formula; space group; system; theory; density of states within about 0.2 eV of the Fermi energy [states/eV per atom]; E(ε) − E(0) [meV/atom]; uniaxial tensile stress (negative in compression) [GPa]
TiTa4Mo; C2/m, monoclinic; -1.5% axial strain in the [100] direction; HSE; 0.906; 2.538; -3.108